Calculated properties

zinc-blende GaP [F-43m, No. 216], copper dopant on a gallium site, charge -1, spin 1/2, about C1 symmetry, nucleus: P with 1 Cu at 2.29 Å and 3 Ga at 2.32 to 2.35 Å, 2.29 Å from the atom with the most spin
functional: hybrid DFT (HSE06)
integrated spin magnetization in the atom's Voronoi volume: 0.052 electrons
site-projected net spin of s character (PAW sphere): 0.003 electrons
site-projected net spin of p character (PAW sphere): 0.030 electrons
atomic d spin population ρd (PAW sphere): 0.001 electrons

SiF3-N(SiH3)2 + HF reaction in water (Si–N bond breaking, silicon nitride cluster model), 6 additional explicit water molecules, 1 M etchant, associative mechanism
functional: ωB97M-V/C-PCM//B3LYP-D4
remark: this method missed its lab check; no saddle was found, so a constrained structure stands in for it
Gibbs free energy difference ΔG at 25 °C of transition state 1 (Si-F formation accompanied by H transfer) with respect to the sum of the isolated reactants: 36.0 kJ mol⁻¹

A-type La2O3, defect pair of a lanthanum vacancy defect and a hafnium dopant on a lanthanum site, charge +1, spin 1/2, about C1 symmetry, nucleus: La with 7 O at 2.27 to 2.82 Å, 2.63 Å from the atom with the most spin
functional: r²SCAN on HSE06 geometries
remark: a lower, rearranged state exists; the isotropic part lacks core polarization
¹³⁹La isotropic hyperfine coupling constant: -11.9 MHz
anisotropic ¹³⁹La hyperfine coupling constant b (A∥ = a + 2b): 0.92 MHz

amorphous In-Ga oxide (In:Ga = 1:1), In atom (bonded to 5 O; to 6 O without the defect; 2.64 Å from the defect) at an O vacancy holding one H (charge +1; as H on metal; the missing O was bonded to 3 In and 1 Ga; nearest metals Ga at 1.9 Å, In at 2.3 Å, In at 2.6 Å, In at 2.7 Å and Ga at 3.6 Å)
functional: LAK on r²SCAN geometries
remark: such values missed their lab check, which had only other elements; a learned potential made the glass
quadrupole coupling constant C_Q of ¹¹⁵In: 196 MHz

rutile O2Sn, defect pair of an antimony dopant on a tin site and an indium dopant on a tin site, charge +1, spin 1/2, about Cs symmetry, nucleus: Sn with 6 O at 2.04 to 2.12 Å, 4.88 Å from the atom with the most spin, mean of 2 alike
functional: PBEsol on HSE06 geometries
integrated spin magnetization in the atom's Voronoi volume: -0.001 electrons

AlRh [Pm-3m, No. 221], zinc dopant on an aluminum site, chemical-potential range limited by precipitation of the pure elements or by vacancies forming spontaneously, without other compounds as competing phases
functional: PBEsol on r²SCAN geometries
remark: not checked against measurements
solution energy of Zn under Rh-rich conditions, relative to bulk Zn: -1.34 eV
solution energy of Zn under Al-rich conditions, relative to bulk Zn: 0.60 eV

the reaction O2* → 2 O* on Ru(10-15) precovered with 1.2 dmbd per nm², 1.69 nm² cell, dmbd: 2,3-dimethylbutadiene
functional: harmonic transition-state theory on rev-vdW-DF2
remark: this method missed its lab check on clean surfaces' barriers; any barrier to entering the layer is left out
decadic logarithm of the reactive sticking coefficient at 300 °C in the absence of blocking by the layer: 0.0

bare rutile TiO2(110), band of the Mo-O stretch of O bonded to Mo (one mode per cell) at the reacting site after the step MoO2Cl2 → MoO2Cl* + Cl*, 1.1 nm² cell
functional: rev-vdW-DF2
remark: the product may have lower forms
average length of the stretching bonds: 1.681 Å

amorphous In-Ga-Zn oxide (In:Ga:Zn = 1:3:2), O atom (bonded to 1 In, 2 Ga and 1 Zn; 3.58 Å from the defect) at an O vacancy (charge +2; the missing O was bonded to 3 Ga and 1 Zn; nearest metals Ga at 2.1 Å, Ga at 2.3 Å, Ga at 2.3 Å, Zn at 2.4 Å and Ga at 3.0 Å)
functional: HSE06 on r²SCAN geometries
remark: such values missed their lab check; a learned potential made the glass
¹⁷O quadrupole coupling constant (C_Q): 3.52 MHz

the gas-phase dissociative electron attachment e⁻ + Cu(OH)(iPr-amd) → Cu(iPr-amd) + OH⁻, iPr-amd: N,N'-diisopropylacetamidinato
functional: B2GP-PLYP-D3(BJ)//ωB97X-D3(BJ)
remark: not checked against measurements
0 K thermochemical threshold energy: 0.87 eV

diamond-cubic Ge [Fd-3m, No. 227], substitutional iron atom, at the measured lattice, charge -2, spin 2, about D2d symmetry, nucleus: Ge with 4 Ge at 2.44 to 2.45 Å, 7.99 Å from the atom with the most spin, mean of 4 alike
functional: PBEsol on HSE06 geometries
remark: another electronic state than HSE06's; the isotropic part lacks core polarization
⁷³Ge isotropic HF parameter a: -1.54 MHz
⁷³Ge dipolar hyperfine constant T (A∥ = a_iso + 2T): -0.10 MHz

amorphous GaZnO_x (Ga/Zn = 1/1), metal with a share of the trapped electrons at interstitial H (charge -1; with two electrons trapped on metals)
functional: LAK on r²SCAN geometries
remark: such values missed their lab check; a learned potential made the glass; some sites may ionize in a larger cell; most sites include a lasting rearrangement of the glass
average absolute value of e²qQ/h (C_Q) for ⁶⁷Zn at 27 such sites occupied by zinc: 27.7 MHz
lowest absolute value of C_Q(⁶⁷Zn) across 27 Zn-occupied sites: 13.1 MHz
highest absolute value of C_Q(⁶⁷Zn) across 27 Zn-occupied sites: 47.8 MHz
1σ width of the distribution of zinc-67 quadrupolar coupling (C_Q) magnitudes over 27 Zn sites: 10.5 MHz
site-averaged ⁶⁷Zn quadrupolar coupling magnitude abs(C_Q) over 5 sites bonded to 2 O: 43.9 MHz
site-averaged ⁶⁷Zn quadrupolar coupling magnitude abs(C_Q) over 22 sites bonded to 3 O: 24.0 MHz

SiH2SiH2 on the Si-terminated (110) surface of Mo3Si precovered with 17.7 F/nm², 1.35 nm² of surface per periodic cell
functional: rev-vdW-DF2
remark: the surface itself rearranges; only a state on top of the layer, and a chemisorbed one may have been missed
work-function difference between the surface with and without the adsorbate: -0.89 eV
highest harmonic wavenumber of the adsorbate: 2231 cm-1

quartz (O2Si) [P3221, No. 154], defect pair of hydrogen at an interstitial site and an oxygen vacancy defect, total spin moment of 0 μB in the +1 charge state and 1 μB in the 0 charge state
functional: DFT (r2SCAN)
remark: one charge is never the lowest (negative U); one vibration describes it poorly; from an extrapolated curve; such barriers missed their lab check, and real ones can be far lower
classical electron-capture energy barrier from the crossing of the configuration-coordinate curves, initial charge +1: 0.13 eV
Marcus barrier for electron capture in charge state +1: 0.04 eV
Marcus barrier for valence-band hole capture by the 0 charge state: 0.13 eV

a-InGaZnO4 cooled at a rate of 270 × 10¹² K/s, H atom (neighbours Zn at 1.66 Å (which has 4 O), In at 1.93 Å (5 O); nearest O at 2.39 and 2.48 Å) at an O vacancy with one H 3.0 Å away (charge -1; as H on metal; the missing O was bonded to 1 In, 1 Ga and 1 Zn; the metals nearest to the vacant site are Zn at 1.6 Å, In at 2.0 Å, Ga at 2.5 Å, Zn at 3.1 Å and Zn at 3.5 Å)
functional: DFT (r2SCAN)
remark: such values missed their lab check, which had only other elements; a learned potential made the glass; it may ionize in a larger cell; metals trap two of the electrons, and in HSE06 such forms are almost never as stable as charge +1; includes a lasting rearrangement of the glass
²H quadrupolar coupling constant (C_Q): -0.039 MHz
asymmetry parameter of the nuclear quadrupole interaction: 0.59

B1 MgO, defect pair of hydrogen at an interstitial site and a fluorine dopant on an oxygen site, charge +1, spin 1/2, about C3v symmetry, nucleus: F with 1 H at 1.98 Å and 3 Mg at 2.05 Å, part of the defect, 1.98 Å from the atom with the most spin
functional: hybrid DFT (HSE06)
remark: this charge is never the stable one; in a test radical the isotropic part was over 25% off the all-electron value
smallest-magnitude principal value of the ¹⁹F hyperfine tensor: 445 MHz
principal fluorine-19 hyperfine coupling of intermediate magnitude: 445 MHz
largest-magnitude ¹⁹F HFC tensor principal component: 722 MHz
AFC^core(¹⁹F): -54.5 MHz